[rev-vdW-DF2] hydroxylated α-cristobalite SiO₂(101) (single silanols, 4.9 OH/nm²), band of the Si-O stretch of OH bonded to Si (mixed with the motion of the slab's own bonds; 3 modes per cell) at the reacting site after the step O-H* + HfI4 → O-HfI3* + HI, 1.6 nm² surface cell (remark: the product may have lower forms): average length of the stretching bonds = 1.635 Å
[r2SCAN meta-GGA] AlSb (F-43m) at a substitutional Se doping level of 5.4×10²⁰ cm⁻³ (Sb-site dopant fraction x = 3.12%), periodic dopant array, charge state q = 0, cell fixed to the undoped r2SCAN+rVV10 lattice, no SOC (remark: not checked against measurements; its carriers are neither clearly free nor bound): energy separation of the L valley from the lowest conduction band minimum in the undoped crystal = 0.229 eV, conduction valley offset ΔE_Γ from the band edge (undoped host) = 0.626 eV
[optB86b-vdW on r2SCAN geometries] platinum dialuminide (PtAl₂) in Fm3̄m, #225, lithium diffusing by the vacancy mechanism, substitutional on the Al site, paired with an Al vacancy, chemical potentials limited by the elemental phases or spontaneous vacancy formation, competing compounds neglected (remark: the same calculation in r2SCAN missed its lab check; diffusion in real samples may be far faster): Q with thermal equilibrium vacancies (Pt-rich limit) = 1.90 eV, Q with thermal equilibrium vacancies (Al-rich limit) = 3.23 eV
[ωB97X-D3(BJ)] the transition state of the gas-phase ligand exchange SiCl3CH2CH3 + Zn(C2H5)2 → SiCl2(CH2CH3)2 + Zn(C2H5)Cl, singlet path: r_Si–Cl (breaking bond) = 2.14 Å, MBO(Si–Cl) for the breaking bond = 0.95, r_Zn–C (breaking bond) = 2.10 Å, MBO(Zn–C) for the breaking bond = 0.54, length of the forming Si–C bond = 2.31 Å, Mayer bond order of the forming Si-C bond = 0.52
[binary-encounter-Bethe (BEB) theory on Hartree-Fock orbitals with an ωB97M-V threshold] gaseous RuEt(CO), name: carbonyl(ethyl)ruthenium (remark: not checked against measurements): total electron impact ionisation cross-section at 8 eV = 0.0608 Å²
[LC-ωPBE-D3(BJ)/SMD//B3LYP-D4 with no outer waters] substitution step from [MoO₂(C₂O₄)(OH)(H₂O)]⁻ to [MoO₂(C₂H₂O₄)(C₂O₄)(OH)]⁻ in water (C₂H₂O₄ consumed, H₂O released), ligand, in any protonation state: oxalate (remark: not checked against measurements, and ωB97M-V/SMD's mean absolute error on binding constants is 9.3 log units): log_10 K (25 °C) = -1.8
[DD-PBE0 on HSE06 geometries] alpha-aluminum oxide, hafnium at the aluminum position adjacent to hafnium at the aluminum position (Hf_Al–Hf_Al), charge 0, spin 1, about Ci symmetry, nucleus: O with 3 Al at 1.83 to 1.98 Å and 1 Hf at 2.08 Å, 2.08 Å from the atom with the most spin, mean of 2 alike (remark: the ground state is unsure): isotropic part of the ¹⁷O hyperfine tensor = -3.56 MHz, ¹⁷O anisotropic HFCC A_aniso (A∥ = A_iso + 2A_aniso) = -1.04 MHz, atomic spin population (Voronoi partitioning) = 0.039 electrons
[r2SCAN with half a core hole] non-crystalline Ga-Zn oxide of metal composition Ga:Zn = 2:1, O atom (of a hydroxyl; neighbours Ga at 1.90 Å (which has 4 O), Ga at 1.93 Å (4 O); H at 1.000 Å; 1.0 Å from the defect) at interstitial H (charge +1; as a hydroxyl; nearest metals Ga at 2.4 Å, Zn at 2.5 Å, Ga at 2.5 Å, Ga at 2.6 Å and Zn at 3.3 Å), broadened by 1 eV, energy scale aligned to the experimental peak of ZnO (remark: such values missed their lab check; a learned potential made the glass): E_onset (O K-edge, σ = 0.25 Mb) = 534.31 eV, O K-edge XAS intensity-weighted average energy (IWAE, 528–548 eV) = 540.55 eV, O K-edge XAS peak position (1st of 3 peaks) = 536.3 eV, hν at the 2nd of 3 O K-edge absorption maxima = 539.1 eV, O K-edge absorption peak energy (3rd of 3 peaks) = 540.2 eV
[HSE06 ΔSCF on r2SCAN geometries] cubic diamond (carbon), substitutional nitrogen atom adjacent to a substitutional tin atom (N_C–Sn_C), charge -1, atom: Sn with 1 N at 1.84 Å and 8 C at 1.90 to 2.55 Å, part of the defect (remark: such values missed their lab check, which had only other elements; one k-point can split like atoms by about 0.3 eV): ΔE_B(Sn 3d) relative to Sn_C (q = 0) = -1.12 eV
[r2SCAN with HSE06 band edges] zinc orthostannate (Zn₂SnO₄) in P4₁22, #91, interstitial silicon atom (Siᵢ), using elemental reference phases for the atomic chemical potentials (remark: a lower state may be missing; the guest may have taken a host atom's site; an unsure finite-size correction; not checked against measurements): defect formation energy at mid-gap = -3.76 eV, lowest-formation-energy charge state at midgap = 4 e
[DFT (PBEsol)] perovskite CaTiO3 with 1 Na for Ca and 1 Nb for Ti in 8 formula units, one quasi-random cell, stress-free, space group P1 (remark: not checked against measurements): lowest optical phonon frequency ω(Γ) for the 40-atom cell with no LO-TO correction = 59 cm-1, Gamma-point frequency of the top optical branch (40-atom cell, nonanalytic term omitted) = 826 cm-1
[DFT (PBEsol)] cluster of 6 zinc atoms on hydroxylated monoclinic HfO₂(1̄11) with terminal and bridging OH densities of 2.3 and 2.3 per nm², most favorable adsorption geometry found, cluster unreacted with the surface (remark: the same calculation in r2SCAN+rVV10 missed its lab check): energy released per atom when isolated adatoms aggregate into the cluster (positive if exothermic) = 0.31 eV, energy cost of splitting off one atom as an isolated adatom = 0.35 eV, formation energy per metal atom (reference: bulk metal) = 0.95 eV, per-atom atomization energy of the supported cluster, to free atoms and the bare surface = 0.64 eV, splitting energy into 4-atom + 2-atom adsorbed clusters = 0.71 eV, splitting energy into 3-atom + 3-atom adsorbed clusters = 1.23 eV
[HSE06 hybrid DFT] 4H-silicon carbide in P6₃mc, #186, magnesium at the silicon position adjacent to vanadium at the silicon position, 4H polytype, charge +1, spin 1, on the hexagonal site of Si and the quasi-cubic site of Si, about Cs symmetry, nucleus: Si with 4 C at 1.85 to 1.88 Å, 1.85 Å from the atom with the most spin, mean of 2 alike (remark: the isotropic part lacks core polarization): weakest principal silicon-29 hyperfine coupling = 11.8 MHz, ²⁹Si hyperfine parameter A_2 (principal values ordered by magnitude) = 12.8 MHz, ²⁹Si principal hyperfine coupling constant of largest magnitude = 13.4 MHz
[r2SCAN meta-GGA] amorphous In2O3, O atom (bonded to 4 In; 2.99 Å from the defect) at an O vacancy (charge 0; the missing O was bonded to 4 In; nearest metals In at 2.0 Å, In at 2.1 Å, In at 2.3 Å, In at 2.8 Å and In at 3.4 Å) (remark: not checked against measurements; a learned potential made the glass; the structure isn't a minimum in HSE06; it may ionize in a larger cell; with the core hole its sign may differ): initial-state O 1s core-level shift (CLS) from the mean O binding energy in the defect-free film = 0.19 eV, initial-state O 1s core-level binding energy shift relative to the same atom in the defect-free structure = 0.22 eV
[G0W0 from r2SCAN + r2SCAN relaxation energies] cubic lanthana in Ia3̄, #206, interstitial tungsten atom (Wᵢ) (remark: a lower state may be missing; spin-orbit coupling matters here, and is left out; less sure for a partly filled d or f shell; r2SCAN misplaces the host's 4f levels; the host's gap may be too narrow; not converged with the cell's size; not checked against measurements): trap level E_t − E_v (0/+1) = 4.01 eV
[DFT (PBEsol)] clean Ru(0001), band of the antisymmetric deformation of CH3 bonded to O (2 modes per cell) at the reacting site before the step OMe* → H2C=O* + H* (earlier: OMe is adsorbed alone), 1.0 nm² surface cell (remark: such values missed their lab check in r2SCAN+rVV10): mean harmonic wavenumber weighted by IR intensity = 1400 cm-1
[HSE06 hybrid DFT] vacant O site in amorphous In–Ga oxide (In:Ga = 1:1), 4-site average, 3 In + 1 Ga around O (remark: a learned potential made the glass; not checked against measurements): minimum single-hop barrier for vacancy migration, q = +2 = 0.71 eV
[r2SCAN meta-GGA] amorphous Cu₅₀Zr₅₀ with one Zr atom replaced by Re, averaged over the different sites (remark: not checked against measurements; a learned potential made the glass; only 1 site gave a value): ΔE_sub, reference: bulk Re, bulk Zr = 0.79 eV
[DFT-LDA] wz-Al₀.₇₅Sc₀.₂₅N:Zn,Hf with 4.17% Zn and 4.17% Hf as percentages of all cation sites, fully relaxed, one Al₃₂Sc₁₂Hf₂Zn₂N₄₈ SQS, lowest unconstrained polarization switching pathway found for 48 f.u. (remark: not checked against measurements): polarisation switching barrier = 66.4 meV per formula unit
[ωB97M-V/SMD//B3LYP-D4 with 12 explicit outer waters] [RuO(C₃H₂O₄)(H₂O)₃] species in an aqueous medium, octahedral, triplet, ligand bound by 2 carboxyl O; ligand, in any protonation state: malonate: total IAO charge on the outer water molecules = 0.22 e
[r2SCAN meta-GGA] Ti-doped orthorhombic Pbcn HfO₂ with 12.5% of cation sites doped, lattice-matched to the polar phase's (111) plane under +2% biaxial strain, own minimum-energy orientation, cation disorder from a single Hf₂₈Ti₄O₆₄ SQS (remark: not checked against measurements): total energy relative to the ferroelectric orthorhombic (Pca2_1) film = -10.6 meV per formula unit
[r2SCAN meta-GGA] ruthenium aluminide (RuAl) in Pm3̄m, #221, defect pair of interstitial oxygen and off-center fluorine substituting for ruthenium, CsCl type structure, 108-site supercell, 4.54 Å apart, sharing no host neighbours, F beside 2 Al, O beside 2 Al and 4 Ru: excess relaxation volume of the pair over the two separated defects combined = -1.0 Å3, maximum host-atom displacement = 0.40 Å, F Bader charge = -0.94 e, closest F-Al contact = 1.92 Å, off-center displacement of F = 0.98 Å, O Bader charge = -1.41 e
[HISS] C on O's site with added H near the interface of amorphous HfO2 on amorphous InGa3Zn2O8, 0.1 Å into the amorphous HfO2 from interface 1 (remark: one site in one model; shallow levels aren't counted; the passivant doesn't stay bonded at the defect; includes a wider rearrangement of the stack; its depth differs with its charge): q(E_F = E_VBM), a-InGa₃Zn₂O₈ = 7 e, most stable charge state when E_F lies at the CBM of a-InGa₃Zn₂O₈ = 5 e
[harmonic transition-state theory on rev-vdW-DF2] Al(CH₃)₃* → Al(CH₃)₂* + CH₃* on F-precovered, Al-terminated Al₃Ti(110) (15.0 F/nm²), supercell area of 1.4 nm² (remark: this method missed its lab check on clean surfaces' barriers; the surface itself rearranges; the layer has a lower arrangement that the search missed; the saddle has no imaginary mode on a rigid slab; may include a further rebuilding of the surface; the saddle is mainly another motion than the bond's breaking): log10(k_f/s⁻¹) at 200 °C = 4.8, log10(k_f/s⁻¹) at 300 °C = 5.9, log10(k_f/s⁻¹) at 400 °C = 6.7
[optB88-vdW//rev-vdW-DF2] SiH₃–H bond-breaking step SiH₄* → SiH₃* + H* on Ni-terminated δ-Ni₂Si(100) (b < a < c) with 13.4 Si nm⁻² preadsorbed, supercell area of 1.05 nm² (remark: the same calculation in rev-vdW-DF2 missed its lab check on clean surfaces' barriers; the surface itself rearranges): energy barrier for the surface reaction from the adsorbed initial state = 0.72 eV, E_a,rev (from separately adsorbed products) = 1.87 eV, TS energy vs. gas-phase reactant = 0.38 eV
[DFT (PBEsol)] Pt in Fm-3m, Ge migration by the vacancy mechanism, path: the lowest for long-range travel, on Pt's site, paired with a vacancy of Pt (remark: this method missed its lab check): activation energy for migration under hydrostatic strain, volume change -1.5% = 1.025 eV, activation energy for migration under hydrostatic strain, volume change +1.5% = 0.900 eV, lowest migration barrier over all orientations under -2% biaxial strain in the (111) plane = 0.949 eV, lowest migration barrier over all orientations under +2% biaxial strain in the (111) plane = 0.879 eV, migration energy at -1% strain under uniaxial stress along [100], most favorable orientation = 0.947 eV, migration energy at +1% strain under uniaxial stress along [100], most favorable orientation = 0.904 eV
[RPBE] single Cu adatom on Al(111) with Zn in a quarter of its top layer (remark: the same calculation in r2SCAN+rVV10 missed its lab check on metal adatoms; the added element's arrangement is assumed): E_ads (vs. isolated atom, negative = bound) = -2.440 eV
[r2SCAN+rVV10] m-ZrO₂ (001) slab in vacuum (P21/c, 6 cation layers), 2×1, no adsorbates, 1 Zn_Zr + 1 V_O / 54 Å², dopants in the outermost cation layer (remark: this method missed its lab check; the doped film is only metastable with the dopants in the middle): segregation energy from the film center, negative if favorable = -1.738 eV per Zn
[rev-vdW-DF2 on r2SCAN+rVV10 geometries] amorphous SnO2, reaction Sn-O + NH3 → Sn-NH2 + H-O of one molecule with one Sn-O bond, at one 2.07 Å bond picked as typical, with the attacked Sn bonded to 5 O, and the leaving O to 3 Sn at angles of 113° and 128° to the bond (remark: not checked against measurements; a learned potential made the glass; other bonds change too; the search is unsure in glasses with a metal; includes a lasting rearrangement of the glass): pre-reaction complex (PRC) formation energy from the free gas molecule and the empty glass host = 2.03 eV
[binary-encounter-Bethe (BEB) theory on Hartree-Fock orbitals with an ωB97M-V threshold] gaseous BMe(OEt), name: ethoxo(methyl)boron (remark: this method missed its lab check): maximum total EI cross section = 11.6 Å²
[RPBE] a single Ti adatom on TiN(111), with a full layer of NH in the places of the next N, including any reaction with the surface (remark: the same calculation in r2SCAN+rVV10 missed its lab check; it reacts with the surface, and a lower structure may well be missing; an idealized termination): binding energy relative to the free atom (positive = bound) = 5.72 eV
[PBE0-D3(BJ)//ωB97X-D3(BJ)] gas-phase CuF(CF3COCHCOCF3) → CuF + CF3COCHCOCF3, hfac: hexafluoroacetylacetonato (remark: not checked against measurements): ΔE_diss(0 K) = 3.40 eV